First-principles data

Compound; System; Theory; Remark; Pd 3d5/2 binding energy (referenced to the Fermi level, calibrated to one measured line) [eV]; Pd 3d5/2 BE shift from the substrate signal [eV]
clean Pd(111); "surface Pd atom (bonded to 9 Pd, and to F of the adsorbate; level with the adsorbate-free surface's top heavy atom; one of 3 alike) beside the adsorbed product of the step WF6 → WF5* + F*, surface coverage 0.95 nm⁻²"; RPBE ΔSCF on r2SCAN+rVV10 geometries; "its lab check passed, but had no case like this; the product may have lower forms"; 334.79; -0.29